SiO2/4H-SiC(11-20) system with nitrogen incorporation, C atom (bonded to 4 Si at 1.86 to 1.93 Å; 3.7 Å from the defect's centre; 3.8 Å into the 4H-SiC from the interface) at interstitial H (charge -1; 6.8 Å into the 4H-SiC from the interface) in a stack by r2SCAN ΔSCF on HSE06 geometries (remark: atoms' shifts narrowly missed their lab check; one small model of the interface) => C 1s core-level shift (CLS) referenced to the same atom in the defect-free cell -0.56 eV
non-crystalline SiO2 carrying 4.1 fluorine atoms per nm² of surface, C atom (bonded to 3 H and N; C-N 1.45 Å; one of 3 alike) of intact adsorbed Hf(NEtMe)4, adsorbed at a surface density of 0.69 × 10¹⁴ per cm² by HSE06 ΔSCF on r2SCAN+rVV10 geometries (remark: not checked against measurements; one small patch, and a learned potential made the glass; the surface is metastable, as it has a lower form) => core-level C 1s binding-energy shift relative to C bonded to 3 H and N in gaseous Hf(NEtMe)4, a mean over 4 such atoms 0.54 eV
clean β-Si3N4(0001) surface, C atom (bonded to 2 H and C, and to N of the surface) of intact adsorbed C2H4, adsorbed at a surface density of 0.67 × 10¹⁴ per cm² by r2SCAN ΔSCF on r2SCAN+rVV10 geometries (remark: not checked against measurements; the surface is metastable, as it has a lower form) => C 1s BE shift (reference: C attached to C and 2 H in C2H4 vapor) 0.60 eV, C 1s chemical shift in the initial-state approximation, referenced to carbon bonded to 2 H and one C in the free C2H4 molecule 2.16 eV, ΔBE_final-state(C 1s) vs. C bonded to 2 H and C in C2H4(g) -1.56 eV
Ru(0001), with a quarter layer of O in hcp hollows (2×2), C atom (bonded to H and 2 C) of intact adsorbed 2,2,6,6-tetramethyl-3,5-heptanedione (enol), coverage 0.57 per nm² by PBEsol ΔSCF on r2SCAN+rVV10 geometries (remark: not checked against measurements) => core-level C 1s binding-energy shift (relative to C bonded to H and 2 C in gaseous Hthd, after adding the adsorbate-free surface's work function) -0.39 eV
fluorinated monoclinic HfO2(001), with 7.6 bridging F per nm², C atom (in C4F5; bonded to 2 C, and to O of the surface) of reacted hexafluorobutadiene (split into C4F5 (on Hf and O) and F (on Hf)), coverage 0.95 per nm² by HSE06 ΔSCF on r2SCAN+rVV10 geometries (remark: not checked against measurements; one of several forms of this termination; the surface is metastable, as it has a lower form; other products may be lower) => C 1s BE shift referenced to C bonded to 2 C and F in gas-phase C4F6 -1.46 eV
hydroxylated α-Al2O3(0001), with 15.3 bridging OH per nm², C atom (in a molecule with no bond to the surface; bonded to 3 C and Pt) of intact adsorbed Pt(MeCp)Me3, coverage 0.73 per nm² by PBEsol ΔSCF on r2SCAN+rVV10 geometries (remark: not checked against measurements) => core-level C 1s binding-energy shift (relative to C bonded to 3 C and Pt in gaseous Pt(MeCp)Me3) -0.87 eV